Formula	Space group	System	Method	Remark	Result
Cd3HgZn2Te6	P1	-	GW (G0W0 from r2SCAN)	-	calculated largest spacing between adjacent energy levels near the Fermi level 1.231 eV; calculated gap between the highest occupied and lowest unoccupied levels 1.231 eV
Fr3KBrCl3	Amm2	-	hybrid DFT (HSE06)	-	calculated band gap 5.2 eV
PdNi7	Fm-3m	-	hybrid DFT (HSE06)	doubtful: the run may have ended in a false, metastable or unconverged electronic or spin state	N(E) within ~0.4 eV of EF 0.351 states/eV per atom; largest atomic spin magnetic moment 1.149 μ_B
SrCaHfBiO6	Cm	-	SevenNet-0 (machine-learned potential)	-	formation enthalpy -2.6 eV atom⁻¹
Ti5Al2C2N	R-3m	Sn substituting for Ti (next to 3 C), 1 in 20	MACE-MPA-0 (machine-learned potential)	-	ΔE_sub 3.2 eV
CsAcS2(11-20)	R3m	8.8 Å thin film	DFT (PBEsol)	-	surface formation energy 0.6 J/m2
PtPd2Te6	P-3m1	neutral oxygen in an interstitial position, periodic cell with 36 atoms	DFT (r2SCAN)	-	maximum displacement of a host atom from its unrelaxed position 0.495 Å
ScRhNi2B	P4/mmm	neutral rhodium vacancy defect, periodic cell with 30 atoms	DFT (r2SCAN)	-	N(E) within ~0.4 eV of EF 0.441 states/eV per atom
TaNb5C6	P-3m1	substitutional silicon impurity at the carbon site (site 3 of 3), sublattice concentration 1/24	r2SCAN+SOC	doubtful: it includes the strain energy of another functional's geometry	ΔE_sub 3.3 eV
AgBr3(11-20)	R-3m	4.2 Å thin film	DFT (r2SCAN)	-	surface formation energy 0.1 J/m2
Ti8Ir2Ga(110)	C2/m	12.3 Å thin film	PET-OMAD-S (machine-learned potential)	-	surface formation energy 2.2 J/m2
NaCoNi2O6	C2/m	-	DFT (r2SCAN)	-	average electron effective mass 3.02 m_e